When the (100) surface of La2Si2As2P3H (No. 4) is calculated with r²SCAN, the γ_surf is 0.67 J/m^2.
When the (0001) surface of K3Ba4Mn12Ga4As16 (No. 164) is calculated with r²SCAN, the γ_surf is 0.69 J/m^2.
We ran r²SCAN on the (111) surface of Bi2MoO6 (No. 41) and found that its γ_surf is 0.58 J/m^2.
When the (111) surface of Sc2GeSi (No. 38) is calculated with r2SCAN+rVV10, the γ_surf is 1.36 J/m^2.
We ran r2SCAN+rVV10 on the (01-12) surface of KYCd2Te4 (No. 164) and found that its γ_surf is 0.44 J/m^2.
When the (0001) surface of ZnPdO3 (No. 161) is calculated with r2SCAN+rVV10 (remark: may be polar), the γ_surf is 1.76 J/m^2.
When the (101) surface of MgSiAs2 (P41212) is calculated with r²SCAN (remark: may be polar), the γ_surf is 0.67 J/m^2.
When the (001) surface of YB2C2 (Pbam) is calculated with r²SCAN, the γ_surf is 1.84 J/m^2.
We ran r²SCAN on the (111) surface of Hf3Ge (P42/n) and found that its γ_surf is 2.02 J/m^2.
When the (10-1) surface of CuI (No. 12) is calculated with r2SCAN+rVV10, the γ_surf is 0.15 J/m^2.
We ran r2SCAN+rVV10 on the (101) surface of WMo2Sb4AsTe2 (No. 139) (remark: may be polar) and found that its γ_surf is 1.29 J/m^2.
We ran r²SCAN on the (10-17) surface of MgTaN2 (No. 166) and found that its γ_surf is 1.48 J/m^2.
We ran r²SCAN on the (100) surface of Rb4K4Pt (I4/m) and found that its γ_surf is 0.10 J/m^2.
When the (001) surface of Zr2O (No. 58) is calculated with r²SCAN, the γ_surf is 1.83 J/m^2.
We ran r²SCAN on the (10-11) surface of Pb3Sb4O9 (No. 146) (remark: may be polar) and found that its γ_surf is 0.44 J/m^2.
When the (20-21) surface of Au3Sn2Sb (P63/mmc) is calculated with r2SCAN+rVV10, the γ_surf is 0.78 J/m^2.
We ran r²SCAN on the (001) surface of TaNb2HO3 (No. 123) and found that its γ_surf is 1.50 J/m^2.
When the (10-1) surface of CsTaI6 (No. 15) is calculated with r2SCAN+rVV10, the γ_surf is 0.15 J/m^2.
When the (110) surface of MgIn2GeN4 (No. 82) is calculated with r2SCAN+rVV10, the γ_surf is 2.68 J/m^2.
When the (10-1) surface of Li3SrN3 (No. 1) is calculated with r²SCAN (remark: may be polar), the γ_surf is 0.73 J/m^2.
We ran r2SCAN+rVV10 on the (110) surface of Sn3SbAs2 (No. 139) and found that its γ_surf is 0.48 J/m^2.
When the (110) surface of CsLiGa2S2Cl4 (No. 15) is calculated with r²SCAN (remark: perhaps lowered by a distortion), the γ_surf is 0.09 J/m^2.
When the (210) surface of cubic perovskite SrGeO3 is calculated with r²SCAN, the γ_surf is 1.11 J/m^2.
We ran r2SCAN+rVV10 on the (116) surface of Bi2O2Te (No. 139) and found that its γ_surf is 0.61 J/m^2.
When the (110) surface of TiTaB2 (I41md) is calculated with r²SCAN, the γ_surf is 3.20 J/m^2.
When the (001) surface of Zn2SnSiAs4 (No. 121) is calculated with r2SCAN+rVV10, the γ_surf is 0.75 J/m^2.
When the (301) surface of LaZn10Al (No. 141) is calculated with r²SCAN, the γ_surf is 1.11 J/m^2.
We ran r²SCAN on the (201) surface of AgZn2AuO4 (No. 12) and found that its γ_surf is 0.83 J/m^2.
We ran r²SCAN on the (010) surface of Nd3MoCr2B12 (No. 12) and found that its γ_surf is 2.35 J/m^2.
We ran r²SCAN on the (10-11) surface of Mg2Zn3Ga (No. 194) and found that its γ_surf is 0.85 J/m^2.
We ran r²SCAN on the (10-1) surface of Cs2NaLiHfO4 (No. 2) and found that its γ_surf is 0.34 J/m^2.
We ran r²SCAN on the (101) surface of Ir2Pt3P10 (Pc) (remark: may be polar) and found that its γ_surf is 1.59 J/m^2.